Simulation summary

## 4H-SiC (#186), interstitial oxygen neighboring interstitial nitrogen, 4H phase, 0 charge state, spin-1/2 state, near-Cs symmetry
r2SCAN on HSE06 geometries results
remark: this charge is never the stable one
net spin on all the C atoms: 0.39 electrons
net spin on all the N atoms: 0.34 electrons
net spin on all the O atoms: 0.08 electrons
net spin on all the Si atoms: 0.19 electrons

## one Ti atom on free-standing monolayer 1H-MoTe2 with two Te vacancies, one in each face and as close as they can be
RPBE on r2SCAN+rVV10 geometries results
remark: the same calculation in r2SCAN+rVV10 missed its lab check
binding energy (at its deepest site, against the free atom, positive if bound): 4.45 eV
energy relative to the free atom (at the transition state for passing through): -3.41 eV
energy relative to an adatom on the pristine sheet (at its deepest site): -3.01 eV
energy relative to an adatom on the pristine sheet (at the transition state for passing through): -1.98 eV

## ZnF2(110) surface, reaction Zn* + 2 F* + 2 Hhfac(g) → Zn vacancy + Zn(hfac)2(g) + 2 HF(g) at a top Zn atom (originally bonded to 5 F), 1.65 nm^2 surface supercell
RPBE//r2SCAN+rVV10 results
remark: r2SCAN+rVV10 missed its lab check on which materials etch; a structure isn't fully relaxed
overall reaction energy per atom removed: 1.11 eV

## uncovered (0001) face of ruthenium, band of the Al-Cl stretch of Cl bonded to Al (one mode per cell) at the reacting site after the step AlCl3 → AlCl2* + Cl*, supercell cross-section 1.0 nm²
r2SCAN+rVV10 results
remark: such values missed their lab check in r2SCAN+rVV10; the product may have lower forms
harmonic wavenumber: 551 cm-1

## fluorinated α-Al2O3(0001), with 10.2 F per nm², reaction Al(acac)2* + F* + Hacac(g) → Al(acac)3* + HF(g) at a top Al atom (originally bonded to 3 F and 3 O), in a rebuilt form of the surface, 1.37 nm² cell
ωB97M-V//r2SCAN+rVV10 results
remark: not checked against measurements; a state may be metastable; crowded by its periodic images; the starting site has a lower form; the surface has many rebuilt forms, and lower ones may exist
reaction energy of the ligand's uptake: -0.07 eV

## gaseous PtI2⁻, doublet, anion of: platinum diiodide
ωB97X-D3(BJ) results
Hirshfeld charge on the Pt atom: -0.13 e
Hirshfeld charge on each I atom: -0.43 e
Hirshfeld spin population on the Pt atom: 0.80
Hirshfeld spin population on each I atom: 0.10

## low-density a-InGaZnO4 (ρ = 5.53 g/cm³), In atom (with a share of the trapped electrons; neighbours O at 2.11, 2.14, 2.32 and 2.47 Å; nearest metal Ga at 2.64 Å; 1.71 Å from the defect) at an O vacancy (charge 0; the missing O was bonded to 1 In and 2 Ga; nearest metals Ga at 1.6 Å, In at 1.7 Å, Ga at 2.5 Å, Zn at 3.0 Å and Ga at 3.5 Å)
DFT (r2SCAN) results
remark: a learned potential made the glass
gain of s electrons in the atom's sphere (relative to the same atom without the defect): 0.13

## single gas-phase pair of neutral H and Lu atoms, lowest-lying electronic state obtained
scalar-relativistic r2SCAN results
highest occupied orbital energy (0.3 Å apart): -3.62 eV
highest occupied orbital energy (0.35 Å apart): -3.61 eV
highest occupied orbital energy (0.4 Å apart): -3.59 eV
highest occupied orbital energy (0.45 Å apart): -3.54 eV
highest occupied orbital energy (0.5 Å apart): -3.48 eV
highest occupied orbital energy (0.6 Å apart): -3.85 eV

## reaction Ni(dmap)2* → Ni(CH3N(CH3)CH2C(CH3)O)(dmap)* + H* on Ni/Si-terminated NiSi(111), dmap: 1-dimethylamino-2-propoxide
harmonic transition-state theory on r2SCAN+rVV10//rev-vdW-DF2 results
remark: the same calculation in rev-vdW-DF2 missed its lab check on barriers
log10 of the forward rate constant in s⁻¹ (200 °C): 4.6
log10 of the forward rate constant in s⁻¹ (300 °C): 6.3
log10 of the forward rate constant in s⁻¹ (400 °C): 7.4
log10 of the backward rate constant in s⁻¹ (300 °C, per site at unit coverages): -8.6
log10 of the reaction probability per collision from the gas (300 °C): 0.0

## polar orthorhombic (Pca21) HfO2 with Sn on 3.12% of the cation sites, stress-free, one quasi-random Hf31SnO64 cell
DFT (PBEsol) results
remark: not checked against measurements
mean optical permittivity: 5.14

## gaseous VO(NH2)3
PBE0-D3(BJ) results
V-O distance (centre to ligand): 1.558 Å
V-N distance (centre to ligand): 1.839 Å
intrinsic atomic orbital charge on the central V: 1.40 e
Bader charge on the central V: 2.16 e

## gas-phase conversion of Nb(N(CH3)2)5 to Nb(N(CH3)2)4(SiH3) by SiH4 with elimination of HN(CH3)2
PBE0-D3(BJ)//ωB97X-D3(BJ) results
remark: not checked against measurements
reaction enthalpy at 298 K: 38.5 kJ/mol

## first transition state in the aqueous cleavage of the Ga-O bond of Ga(OH)2(H2O)-OZn(OH)(H2O)2 (a cluster model of an oxide of In, Ga, Zn or Sn, such as IGZO or ITO) by F⁻, 3 further explicit waters, etchant at 1 mol/L, a path on which the metal first binds the new group; at this point: Ga-F forms
ωB97M-V/SMD//B3LYP-D4 results
Ga-O Wiberg bond order (bond to the leaving group): 0.55
intrinsic atomic orbital charge on the central Ga: 1.30 e
intrinsic atomic orbital charge on the leaving O: -0.98 e
Ga-F Wiberg bond order (forming bond): 0.14

## SiH3(NMe2) adsorbed on bare β-Mo2N(001), molecularly adsorbed at 0.69 per nm²
rev-vdW-DF2 results
remark: the same calculation in r2SCAN+rVV10 missed its lab check; partly dissociated, with a bond stretched by over 18%; the surface is metastable, as it has a lower form; at best metastable, as a reacted form is lower in r2SCAN+rVV10
adsorption energy (negative if bound): -3.15 eV

## F⁺ fragment ion production via e⁻ + PF5 → PF4 + F⁺ + 2e⁻ in the gas phase
PBE0-D3(BJ)//ωB97X-D3(BJ) results
remark: not checked against measurements
thermochemical threshold energy at 0 K: 22.79 eV

## amorphous Ga-Zn mixed oxide with a molar Ga-to-Zn ratio of 1:2, Zn atom (bonded to 4 O; 3.35 Å from the defect) at interstitial H (charge -1; as H on metal; nearest metals Zn at 1.6 Å, Zn at 1.8 Å, Zn at 2.8 Å, Zn at 3.2 Å and Ga at 3.3 Å)
DFT (r2SCAN) results
remark: such values missed their lab check; a learned potential made the glass; usually not the lowest form at this charge; includes a lasting rearrangement of the glass
quadrupole coupling C_Q of ⁶⁷Zn: -19.6 MHz
field-gradient asymmetry η: 0.77